{"compound": "a-In–Ga–Zn–O with cation ratio In:Ga:Zn = 10:1:1", "system": "O atom (bonded to 2 In and 1 Zn; to 3 In and 1 Zn without the defect; 3.90 Å from the defect) at an O vacancy holding one H (charge +1; as H on metal; the missing O was bonded to 3 In and 1 Zn; nearest metals In at 2.2 Å, In at 2.3 Å, Zn at 2.7 Å, In at 2.7 Å and Zn at 3.6 Å)", "method": "DFT (r2SCAN)", "remark": "such values missed their lab check; a learned potential made the glass", "quadrupole coupling C_Q of ¹⁷O [MHz]": 3.84, "field-gradient asymmetry η": 0.42}
{"compound": "gaseous MoCl4(OH)", "system": "name: tetrachloro(hydroxo)molybdenum", "method": "G0W0@ωB97X-D3(BJ)//ωB97X-D3(BJ)", "remark": "not checked against measurements", "binding energy of occupied level 7 (counted from the highest, with levels of like energy grouped) [eV]": 13.2, "binding energy of occupied level 8 (counted from the highest, with levels of like energy grouped) [eV]": 13.4, "binding energy of occupied level 9 (counted from the highest, with levels of like energy grouped) [eV]": 13.6, "binding energy of occupied level 10 (counted from the highest, with levels of like energy grouped) [eV]": 14.3, "binding energy of occupied level 11 (counted from the highest, with levels of like energy grouped) [eV]": 14.3, "binding energy of occupied level 12 (counted from the highest, with levels of like energy grouped) [eV]": 14.4}
{"compound": "a single Ni adatom on Ta(110) under 1.5% of biaxial compression", "method": "DFT-PBEsol", "remark": "the same calculation in r2SCAN+rVV10 missed its lab check on metal adatoms", "adsorption energy from the free atom (negative if bound) [eV]": -5.578}
{"compound": "monolayer h-BN", "system": "reaction NH3 → NH2* + H* (dissociative adsorption), cell area 1.35 nm²", "method": "HSE06-D3(BJ)//r2SCAN+rVV10", "remark": "r2SCAN+rVV10 missed its lab check on barriers", "activation barrier (from the adsorbed state) [eV]": 1.80, "transition-state energy (relative to the separated reactants) [eV]": 1.67, "reverse barrier [eV]": 0.10, "overall barrier (largest rise from any state to a later one) [eV]": 1.80}
{"compound": "reaction 5 Ni2Al3(s) + Ni(Me-amd)2(g) → 11 NiAl(s) + 4 AlN(s) + 7/2 C(s) + 9/2 CH4(g)", "system": "Me-amd: N,N'-dimethylacetamidinate", "method": "optB88-vdW//rev-vdW-DF2", "remark": "this method missed its lab check, putting depositions too far uphill", "electronic reaction energy [eV]": -15.31, "reaction free energy with each gas at 1 bar (200 °C) [eV]": -17.34, "reaction free energy with each gas at 1 bar (300 °C) [eV]": -17.68, "reaction free energy with each gas at 1 bar (400 °C) [eV]": -18.01}
{"compound": "a-In–Ga–Zn–O with cation ratio In:Ga:Zn = 2:1:2", "system": "O atom (bonded to 1 In, 1 Ga and 2 Zn at 1.88 to 2.27 Å), undefected host, quenched structure no. 5", "method": "DFT (r2SCAN)", "remark": "such values missed their lab check; a learned potential made the glass; the sign means little, as η is near 1", "quadrupole coupling C_Q of ¹⁷O [MHz]": -2.57, "field-gradient asymmetry η": 0.97}
{"compound": "hydroxylated monoclinic HfO2(001), with 7.6 bridging OH per nm², then modified (added HCl: 5.7 per nm²)", "system": "recoil ejection of Cl from the surface, kick along the outward normal to the Cl atom, which has no covalent bonds to the surface and is outermost, 1.06 nm² cell at 0 K, one trajectory after a recoil of 5.597 eV", "method": "r2SCAN molecular dynamics", "force pulling the Cl back (at 10.3 fs) [eV/Å]": 1.41, "force pulling the Cl back (at 19.3 fs) [eV/Å]": 1.55, "force pulling the Cl back (at 29.8 fs) [eV/Å]": 1.32, "force pulling the Cl back (at 41.8 fs) [eV/Å]": 1.04, "force pulling the Cl back (at 55.3 fs) [eV/Å]": 0.70}
{"compound": "wurtzite InN", "space_group": "P63mc", "system": "C on In's site, charge +1, C relaxed off the site, no free-carrier scattering, averaged over directions", "method": "r2SCAN + T-matrix and Boltzmann transport", "remark": "this method missed its lab check on dopants that give free carriers; the defect's scattering is probably a little low", "lattice thermal conductivity at 300 K (1e17 defects/cm³) [W/(m K)]": 117, "lattice thermal conductivity at 300 K (1e18 defects/cm³) [W/(m K)]": 108, "lattice thermal conductivity at 300 K (1e19 defects/cm³) [W/(m K)]": 71.8, "lattice thermal conductivity at 300 K (1e20 defects/cm³) [W/(m K)]": 25.5}
{"compound": "hydroxylated α-Al2O3(1-102), with 4.1 terminal OH and 4.1 bridging OH per nm²", "system": "etch step *Al + *OH + HF(g) + HF(g) → *Al-F + HF(g) + H2O(g) (HF turning OH into H2O, with a second HF as the proton's relay), 1.22 nm² cell", "method": "r2SCAN+rVV10", "remark": "the saddle covers only a later part of the step", "change in the cell's outward dipole (at the transition state, from the surface before the step) [e Å]": -0.17}
{"compound": "the gas-phase protolysis Ga(CH3)3 + PH3 → Ga(CH3)2(PH2) + CH4", "method": "transition-state theory with Eckart tunneling on ωB97M-V//ωB97X-D3(BJ)", "remark": "this method missed its lab check on rates", "log10 of the rate constant in cm³ molecule⁻¹ s⁻¹ (100 °C, high-pressure limit)": -29.5, "log10 of the rate constant in cm³ molecule⁻¹ s⁻¹ (200 °C, high-pressure limit)": -26.2, "log10 of the rate constant in cm³ molecule⁻¹ s⁻¹ (300 °C, high-pressure limit)": -23.9, "log10 of the rate constant in cm³ molecule⁻¹ s⁻¹ (400 °C, high-pressure limit)": -22.2}
{"compound": "RuO4 on bare, buckled-dimer Si0.5Ge0.5(100) with p(2×2) periodicity", "system": "coverage 0.82 × 10¹⁴ cm⁻², molecular state", "method": "HSE06-D3//r2SCAN+rVV10", "remark": "the same calculation in r2SCAN+rVV10 missed its lab check; not fully relaxed; partly dissociated, with a bond stretched by over 18%; the gap nearly closes, so it's sensitive to the cell and method; one random arrangement of the alloy; at best metastable, as a reacted form is lower in r2SCAN+rVV10", "adsorption energy (negative if bound) [eV]": -6.74}
{"compound": "an O vacancy with added F near the interface of HfO2 on Si(001)", "system": "6.5 Å into the amorphous HfO2 from interface 1, the upper (001) face of Si against HfO2", "method": "HISS", "remark": "one site in one model; not checked against measurements", "binding energy (positive if bound) relative to a free F atom (charge +1 before and after) [eV]": 6.84, "binding energy (positive if bound) relative to a free F atom (Fermi level at the CBM of Si) [eV]": 6.84}